Calculations on the (001) surface of IrAsTe (P21/c) (12.4 Å film) with r2SCAN+SOC (remark: doubtful: it includes the strain energy of another functional's geometry) yield a γ_surf of 0.97 J/m².
Calculations on a Cl_O center in VOF2 (P2_1/c) (on 1 of 8 sublattice sites) with r2SCAN0 (remark: doubtful) yield a calculated largest gap near EF of 4.608 eV.
With PBEsol, we obtain for Y substituting for Sr in SrCa2Cu2 (P4/mbm) (1 in 6) a DOS near EF (about ±0.4 eV) of 0.708 states/eV per atom.
Calculations on the (110) surface of NaKRbSb (F-43m) (d_slab = 5.8 Å) with TASK yield an ionisation energy of 1.24 eV.
Calculations on the (001) surface of CuNb2 (P4/nmm) (d_slab = 9.0 Å) with r2SCAN yield a DOS near EF (about ±0.2 eV) of 0.994 states/eV per atom.
With MS-PBEl, we obtain for the (10-10) surface of MoTaAs2 (P-3m1) (d_slab = 8.6 Å) (remark: doubtful: it includes the strain energy of another functional's geometry) a γ_surf of 1.52 J/m².
With PBEsol, we obtain for the (110) surface of Cr2Mg2O7 (C2/m) (d_slab = 4.9 Å) a γ_surf of 0.75 J/m².
With r2SCAN+rVV10, we obtain for a neutral V_F center in ZnBe2BaB2O6F2 (P-3) (42 atoms per supercell, pure elements as reference) a ΔEf of 6.99 eV.
Calculations on Co6WTaTi8 (I4/mmm) with MACE-MPA-0 (machine-learned potential) yield a formation energy from the elements of -0.28 eV/atom.
Calculations on Ga substituting for Ni in Ba3NiO4 (R-3c) (1 in 4) with r2SCAN yield a net spin magnetic moment per cell of 5 Bohr magnetons and a largest on-site spin moment of 1.312 Bohr magnetons.
Calculations on a sheet of Hf3Zr2S4Se6 (Cm) (2 layers) with HSE06+D3 yield a calculated direct gap Eg,dir of 1.401 eV.
Calculations on Co2AlGe (P4/mmm) with HSEsol yield a DOS near EF (about ±0.4 eV) of 0.240 states/eV per atom.
Calculations on PtGe2 (Pnnm) with PBEsol yield a DOS near EF (about ±0.4 eV) of 0.372 states/eV per atom.
With PBEsol+DMFT, we obtain for Sn3FeSr (Fmm2) a largest persistent d-electron local moment in the paramagnet of 0.840 Bohr magnetons, a maximum equal-time d-shell moment of 1.888 Bohr magnetons and a QP mass enhancement of 1.626.
With PBEsol, we obtain for Al5PSb2As2 (Cm) a hole effective mass (harmonic mean over directions) of 0.320 m_e, a Voigt–Reuss–Hill shear modulus of 35.48 GPa, an E_VRH of 90.22 GPa, an ω_max(Γ) of the simulation cell of 409.6 cm-1, a ΔH_mix relative to Al5PAs4 (Imm2) and Al5PSb4 (Imm2) of 17.35 meV atom⁻¹ and a Poisson's ratio from the Hill-averaged bulk and shear moduli of 0.271.
Calculations on the (11-20) surface of Co3RhRu3 (R3m) (d_slab = 6.5 Å) with PBEsol yield a DOS near EF (about ±0.2 eV) of 1.351 states/eV per atom, an electron spin polarization in an energy window around EF of -9.40 % and a largest on-site spin moment of 1.735 Bohr magnetons.
Calculations on the (010) surface of SnGaBaSb3 (P2_1/m) (d_slab = 9.0 Å) with TASK (remark: doubtful: the gap is so narrow that the bands may be crossed or inverted) yield a calculated direct gap Eg,dir of 0.090 eV.
Calculations on the (10-10) surface of Ni6Ge2Si (P-62m) (d_slab = 11.1 Å) with optPBE-vdW (remark: doubtful: it includes the strain energy of another functional's geometry) yield a γ_surf of 1.66 J/m².
With r2SCAN, we obtain for W substituting for V (site 2 of 2) in Ta3NbV2C6 (P3m1) (1 in 8) a lattice constant a of 3.108 Å, a length of lattice vector c of 15.08 Å, a mean distance between the dopant and its 6 nearest neighbours of 2.164 Å and a per-atom volume change ΔV/V0 of 0.604 %.
With GAM, we obtain for VF3 (Pnma) a net magnetization of 0.50 μB/atom.
With LDA, we obtain for a neutral V_Pd center in GaCuPdO4 (Imma) (supercell size: 28 atoms) a net spin magnetic moment per cell of 3.979 Bohr magnetons and a largest on-site spin moment of 0.491 Bohr magnetons.
Calculations on a (001)-cut slab of Bi2Pd4Sr (approximately 11 Å thick, indexed in the unit cell of the ordered structure) with N12 yield a calculated bandgap of 0.00 eV.
With r2SCAN, we obtain for GaCoFeRu (F-43m) a lattice constant a of 5.846 Å.
Calculations on Cd8S5SeTe2 (Pmm2) with PBEsol yield a me* of 0.07 m_e.
With r2SCAN, we obtain for the (101) surface of Ga2Mo2Ti (P4/mbm) (d_slab = 9.1 Å) (remark: doubtful: the cells may differ in a second way, such as a distortion that only some of them made, so their differences needn't come from the stated change) an electron work function of 3.95 eV.
Calculations on InScLa2O6 (P2_1/c) with PBEsol yield an elastic Debye temperature θD of 454.5 K.
With r2SCAN, we obtain for Sb substituting for As (3-fold site) in Ba2SrIn2As4 (P-1) (1 in 16) a lattice constant a of 4.375 Å, a b-axis lattice constant of 7.961 Å, a length of lattice vector c of 8.697 Å, a mean distance between the dopant and its 3 nearest neighbours of 2.924 Å and a per-atom volume change ΔV/V0 of 1.161 %.
Calculations on Sc2CF2 (P-3m1) with rVV10 yield a bulk modulus B0 of 81 GPa.
Calculations on Al6Zr5Hf (Imm2) (closely spaced dopants) with HISS yield a DOS near EF (about ±0.4 eV) of 0.478 states/eV per atom.
Calculations on K3Cs3H4F2 (C2) with PBEsol (remark: doubtful) yield a hole effective mass (harmonic mean over directions) of 1.262 m_e.
With r2SCAN, we obtain for the (100) surface of CoYb3 (Pnma) (d_slab = 3.6 Å) a ⟨dNN⟩ of 2.863 Å, a slab thickness d between the centres of the outermost atoms of 3.297 Å and a minimum interatomic distance of 2.797 Å.
With r2SCAN, we obtain for a neutral Mo_Hf center (9-fold site) in MoTaHf2Si2 (Pmc2_1) (supercell size: 24 atoms) a DOS near EF (about ±0.4 eV) of 0.353 states/eV per atom.